Calculated properties

Calculations on hexagonal Sc₂Sn (space group P6̄2m) with r2SCAN yield a ρ of 4.79 g/cc, a decomposition energy (negative if stable) of 36 meV/atom, an E_coh of 4.41 eV/atom and an electronic DOS g(E_F) of 0.41 per eV per atom.
Calculations on orthorhombic LaGaWO₆ (space group Pmmn) with r2SCAN yield a ρ of 7.07 g/cc, a decomposition energy (negative if stable) of 48 meV/atom and an E_coh of 6.26 eV/atom.
Calculations on Y9Sb7O24 (space group R3) with diffusion Monte Carlo on cohesion (with LDA's fixed nodes) yield an E_coh (DMC) of 5.82 eV/atom.
With r²SCAN+rVV10, we obtain for monoclinic HgBeO₂ (space group P2₁) a ρ of 8.52 g/cc, a decomposition energy (negative if stable) of 76 meV/atom and an E_coh of 4.24 eV/atom.
With r2SCAN, we obtain for Cu15O12(AsO4)2 (space group C2/m) a K_0 of 152 GPa.
With r2SCAN, we obtain for triclinic CaBi(PO₄)Cl₂ (space group P1̄) a formation enthalpy of -2.30 eV/atom.
Calculations on orthorhombic Y₃B₂ (space group Pmma) with r2SCAN (remark: the magnetic order is undecided) yield a maximum on-site magnetic moment of 0.45 μB, a spontaneous magnetization of 0.15 T, an absolute DOS spin polarization at E_F of 2 % and an energy of the lowest non-ferromagnetic order relative to the ferromagnetic state of 0.0 meV per magnetic atom.
With HSE06, we obtain for cubic CaY₂Te₄ (space group Fd3̄m) a theoretical lowest direct bandgap of 2.32 eV.
Calculations on tetragonal K₅AgO₂S (space group P4/mmm) with r²SCAN+rVV10 yield a magnetic moment per atom of 0.00 μB per atom.
Calculations on rhombohedral Ga₂SiS₅ (space group R3̄m) with r²SCAN+rVV10 yield a magnetic moment per atom of 0.00 μB per atom.
Calculations on perovskite SrRhO₃ with PBEsol yield a formation enthalpy of -1.73 eV/atom.
Calculations on triclinic HfV₆Rh (space group P1) with r2SCAN yield a magnetic moment per atom of 0.01 μB per atom.
With r²SCAN+U, we obtain for orthorhombic Fe₃(BO₃)₂ (space group Pnnm) a shear modulus of elasticity of 54 GPa and a modulus of elasticity in tension of 144 GPa.
Calculations on Ca3Co2O5 (space group C2/m) with r²SCAN+U yield a formation enthalpy of -2.42 eV/atom.
Calculations on tetragonal TiNi₂Si₂Bi (space group P4mm) with r2SCAN yield a ρ of 7.35 g/cc, a decomposition energy (negative if stable) of 188 meV/atom, an E_coh of 4.68 eV/atom and an electronic DOS g(E_F) of 0.60 per eV per atom.
With r2SCAN, we obtain for orthorhombic TiMoPt₂ (space group Pmma) an average volume per atom of 15.2 Å³ per atom.